* TlInBr2Cl [P1]: PET-OMAD-S (machine-learned potential) isotropic aggregate V_S 0.989 km s⁻¹, elastic-constant Debye temperature T_D 102.8 K